Computed values

| Compound | Symmetry | Case | Method | Remark | Result |
|---|---|---|---|---|---|
| CaPd2P2 | I4/mmm | (001) top surface, current along [100], single crystal with fully diffuse surfaces | r2SCAN + a Boltzmann size-effect model | not checked against measurements; its bulk resistivity comes from a calculation that missed its lab check | ρ(295 K) of a square wire, w = h = 5 nm 66.1 uOhm cm; ρ(295 K) of a square wire, w = h = 10 nm 48.8 uOhm cm; ρ(295 K) of a square wire, w = h = 20 nm 39.7 uOhm cm |
| FeB-type TiSi | Pnma | averaged over orientations, single crystal with fully diffuse surfaces | r2SCAN + a Boltzmann size-effect model | not checked against measurements; its bulk resistivity comes from a calculation that missed its lab check | ρ(295 K) of a square wire, w = h = 5 nm 81.0 uOhm cm; ρ(295 K) of a square wire, w = h = 10 nm 50.7 uOhm cm; ρ(295 K) of a square wire, w = h = 20 nm 35.2 uOhm cm; ρ(295 K) of a square wire, w = h = 50 nm 25.9 uOhm cm |